Simulation summary

Formula	Space group	System	Functional	Result
Mg3Cd3Zn2S8	P-4	-	r2SCAN	cell length a 5.671 Å; c-axis length 11.35 Å
Mg2Al3B10	P6/mmm	-	r2SCAN	cell length a 3.022 Å; c-axis length 16.67 Å
Hf2Zr3Sb3	P63/mcm	Ta dopant on a Hf site, 1 in 8	r2SCAN	cell length a 8.437 Å; c-axis length 5.726 Å; ⟨d⟩ from the doped site to its 8 NNs 2.929 Å; change in cell volume per atom -0.614 %
Hf2PtS5Se	P3m1	As dopant on a Se site, 1 in 4	r2SCAN+D3(BJ)	cell length a 3.604 Å; c-axis length 16.92 Å; ⟨d⟩ from the doped site to its 3 NNs 2.677 Å; change in cell volume per atom -1.204 %
Ti3As	I-4	Ge dopant on an As site, 25% Ge	r2SCAN	cell length a 10.17 Å; c-axis length 5.086 Å; ⟨d⟩ from the doped site to its 9 NNs 2.648 Å; change in cell volume per atom 0.507 %
SrAl4O7	C2/c	S substituting for O (site 4 of 4), 1 in 14	HSE06	cell length a 13.38 Å; b-axis length 9.098 Å; c-axis length 5.621 Å; ⟨d⟩ from the doped site to its 3 NNs 2.261 Å; change in cell volume per atom 3.968 %
SnMoSe4	Cm	-	r2SCAN+rVV10	cell length a 12.31 Å; b-axis length 3.514 Å; c-axis length 6.564 Å; theoretical density 6.305 g/cm^3; average nearest-neighbour interatomic distance 2.572 Å; ∠(a, c) of the conventional cell 100.1 °
Be12Au	I4/mmm	Ag dopant on an Au site, 1 in 4	r2SCAN	cell length a 7.326 Å; c-axis length 4.264 Å; ⟨d⟩ from the doped site to its 20 NNs 2.727 Å; change in cell volume per atom 0.172 %
Hf2PdCu	P4/mmm	Mo dopant on a Hf site, 1 in 16	r2SCAN	cell length a 3.264 Å; c-axis length 6.471 Å; ⟨d⟩ from the doped site to its 14 NNs 3.002 Å; change in cell volume per atom -0.708 %
Mg2ScZrAu2Ag2	P-4m2	Na dopant on a Zr site, 1 in 4	r2SCAN	cell length a 4.726 Å; c-axis length 6.703 Å; ⟨d⟩ from the doped site to its 8 NNs 2.980 Å; change in cell volume per atom 0.315 %
Zr2PdGe2	C2/m	Si dopant on a Ge site (next to 1 Ge, 3 Pd and 5 Zr), 1 in 12	r2SCAN	cell length a 10.40 Å; b-axis length 4.015 Å; c-axis length 9.693 Å; ⟨d⟩ from the doped site to its 9 NNs 2.678 Å; change in cell volume per atom -0.475 %
Cd5Zn2Te7	R3m	Se dopant on a Te site (site 5 of 7), 1 in 21	r2SCAN	cell length a 4.527 Å; c-axis length 78.06 Å; ⟨d⟩ from the doped site to its 4 NNs 2.672 Å; change in cell volume per atom -0.944 %